We ran DD-RSH-CAM with spin-orbit coupling on MgHgZn2S4 in I-4 and found that its theoretical lowest direct band-to-band transition energy minus band gap in DD-RSH-CAM is 0.00 eV.
We ran r2SCANh on Mg2SeS in P-4m2 and found that its theoretical direct band gap is 4.03 eV, its theoretical Eg^SOC is 3.93 eV, its D_calc is 2.72 g cm⁻³ and its decomposition energy ΔEd (compound minus competing phases) is 26 meV per atom.
When HfSi2Zr3 in No. 42 is calculated with r2SCAN+rVV10, the ΔHf is -0.83 eV/atom.
When K2Mg2O4Zn in No. 15 (ion: Mn2+, site: Mg) is calculated with r2SCAN+U, scaled to measurement (remark: relaxed in a mixed state, so perhaps too high), the r2SCAN+U-derived photon energy of Mn(II) emission is 2.29 eV.
When a CdCu2S2SiTe2(111) slab in No. 42 is calculated with r2SCAN+rVV10, the surface energy is 0.47 J m-2.
We ran r2SCAN+rVV10 on Se3ThTl2 in No. 11 and found that its D_calc is 7.61 g cm⁻³, its decomposition energy ΔEd (compound minus competing phases) is 18 meV per atom and its cohesive energy Ec is 4.44 eV/atom.
We ran r2SCAN on InS6Sc3 in No. 146 and found that its ΔHf is -1.79 eV/atom.
When Lu7O32SrW8 in No. 1 is calculated with r2SCAN+U, the bulk modulus B is 162 GPa.
We ran r2SCAN+rVV10 on BiSb3Se6 in No. 11 and found that its ΔE for the lowest-energy site swap of two unlike atoms is -0.05 eV.
When Al2C3V5 in No. 166 is calculated with a calculation of the electrons' pair interaction (RPA screening on LDA's bands, with Morel-Anderson retardation), the μ* (ħω_ph = 25 meV) is 0.11.
We ran HSE06 on Ca2GeO4 in Pnma and found that its theoretical direct band gap is 5.60 eV.
When I2PbSc2 in No. 166 is calculated with r2SCAN+rVV10, the bulk modulus B is 26 GPa.
We ran r2SCANh on MnO32Sc7V8 in No. 1 and found that its D_calc is 4.31 g cm⁻³ and its decomposition energy ΔEd (compound minus competing phases) is 47 meV per atom.
We ran r2SCAN on Bi4Pr5Te in No. 87 and found that its shear modulus G is 33 GPa and its Young's modulus is 82 GPa.
When Br12La7Te in No. 148 is calculated with r2SCAN+rVV10, the magnetic moment is 0.00 Bohr magnetons per atom.
When Sr2MnSbO6 in I4/m is calculated with r2SCAN+U, the mean atomic volume is 12.5 Å3/atom.